Simulation summary

Sn7Ge2Si7 [P2], Ga substituting for Sn (site 4 of 5), 1 in 14 by LDA (remark: doubtful: it includes the strain energy of another functional's geometry) → substitution energy 0.06 eV
monoclinic Sc₂Pd₂Ge [C2/c], substitutional gold impurity at the palladium site, 1-in-12 replacement by vdW-DF3-opt1 (remark: doubtful: it includes the strain energy of another functional's geometry) → substitution energy 0.35 eV
InGaSTe [P-6m2], I substituting for Te, 1 in 8 by r2SCAN+D3(BJ) (remark: doubtful) → substitution energy 0.27 eV
NiAs-type SnCu [P63/mmc], Au substituting for Sn, 1 in 16 by MACE-MPA-0 (machine-learned potential) → substitution energy 0.30 eV
trigonal In₄Ga₂AsSb₅ [P3m1], substitutional mercury impurity at the indium site (site 2 of 4), 1-in-12 replacement by PBEsol → substitution energy 0.59 eV
rhombohedral Al₈C₃N₄ [R3̄m], substitutional oxygen impurity at the nitrogen site (site 2 of 2), 1-in-12 replacement by PBEsol (remark: doubtful) → substitution energy -0.83 eV
Sc4ZnS2 [P21/m], Cl substituting for S, 1 in 8 by r²SCAN → substitution energy 1.45 eV
Ti₂GaC MAX phase [P6₃/mmc], substitutional scandium impurity at the titanium site, 1-in-16 replacement by MS-PBEl (remark: doubtful: it includes the strain energy of another functional's geometry) → substitution energy 0.59 eV
Ca3Pd9B2Ge [P-3], Cd substituting for Ca (12-fold site), 1 in 9 by PBEsol → substitution energy 1.06 eV
tetragonal YC₂, substitutional lanthanum impurity at the yttrium site, 1-in-8 replacement by r²SCAN → substitution energy 0.43 eV
WC-type NbN [P6̄m2], substitutional nickel impurity at the niobium site, 1-in-18 replacement by r²SCAN → substitution energy 3.73 eV
Zr3Ta2AlC2 [P3m1], Cd substituting for Al, 1 in 4 by TM (remark: doubtful: it includes the strain energy of another functional's geometry) → substitution energy 0.93 eV
SiC2N4 [Pn-3m], Au substituting for Si, 1 in 8 by rev-vdW-DF2 (remark: doubtful: it includes the strain energy of another functional's geometry) → substitution energy 10.04 eV
Ta2AuAl [Immm], Li substituting for Au, 1 in 9 by r²SCAN → substitution energy 1.72 eV
cubic TaFeRhZn [F4̄3m], substitutional tin impurity at the tantalum site, 1-in-8 replacement by r²SCAN → substitution energy 1.20 eV
orthorhombic ZrNb₂VN₄ [Pmm2], substitutional tungsten impurity at the niobium site (site 1 of 2), 1-in-8 replacement by AM05 (remark: doubtful: it includes the strain energy of another functional's geometry) → substitution energy 1.74 eV